compound, case, functional, remark, isotropic ¹⁴N hyperfine coupling a [MHz], axial ¹⁴N hyperfine coupling b (A∥ = a + 2b) [MHz]
wurtzite aluminium nitride, "N(i)-Ga(Al) associate, charge +1, spin 1, about Cs symmetry, nucleus: N with 1 N at 1.27 Å, 1 Al at 1.90 Å and 1 Ga at 1.96 Å, part of the defect and with the most spin", r2SCAN on HSE06 geometries, in a test radical the isotropic part was over 25% off the all-electron value, 22.6, 13.2